| crystal | symmetry | system | theory | remark | result |
|---|---|---|---|---|---|
| Mo3NbTa | No. 107 | - | GGA-PBEsol | doubtful | ρ0 × λ (∥ c) 9.029 10⁻¹⁶ Ω m² |
| Ti2CN4 | No. 164 | - | LDA | without LO-TO splitting | highest-frequency Γ mode without LO–TO splitting 2116 cm⁻¹ |
| Zn3HgSeTe3 | No. 160 | - | r²SCAN | without LO-TO splitting | highest-frequency Γ mode without LO–TO splitting 216 cm⁻¹ |
| Zn5CdS4Se2 | No. 156 | at 1 GPa | r²SCAN | without LO-TO splitting | highest-frequency Γ mode without LO–TO splitting 347 cm⁻¹ |
| GaB3Sb2As2 | Cm | -1% uniaxial strain along [010] | r²SCAN | - | E(ε) − E(0) 1.009 meV per atom; stress along the uniaxial loading direction (positive for tension) -1.722 GPa |
| hexagonal lanthana | - | +1.8% shear strain between [1-100] and [0001] | r²SCAN | - | E(ε) − E(0) 1.069 meV per atom; shear stress 1.161 GPa |
| CaBaH2O2At2 | No. 8 | - | HSE | - | calculated lowest direct band-gap energy E_dir 3.705 eV |
| Sn2Pb2In4K3Rb | No. 107 | - | HSE | doubtful | density of states within about 0.4 eV of the Fermi energy 0.205 states/eV per atom |